First-principles data

* MgNb2Rh3 (P4/mmm): r2SCAN (remark: doubtful: the average over energy may be far from the value at the Fermi level itself, and can even change the other way) density of states within about 0.2 eV of the Fermi level 0.839 states/eV per atom
* Rb₃Tl₂InO₆ (C2/m): PBEsol mean electron effective mass 0.27 electron masses
* Nb2RhSi2 (P4/mbm): HISS calculated band gap 0.00 eV
* In₅P₄Sb (Cm), ε_[100] = +2%, uniaxial: PBEsol volume 27.3 Å³ per atom
* SrCaZr₂N₄ (P4mm), with the lattice vectors of SrCaTi₂N₄: HSE06 calculated band gap 2.16 eV
* AgCa2GaTe4 (I-42m): PBEsol lowest optical phonon at the zone centre (negative if imaginary) 25.35 cm⁻¹
* NaCaP (P6̄2m): CAM-B3LYP calculated band gap 4.91 eV
* CuGa₃P₂Te₂ (P4̄m2): PBEsol lowest optical phonon at the zone centre (negative if imaginary) 46.61 cm⁻¹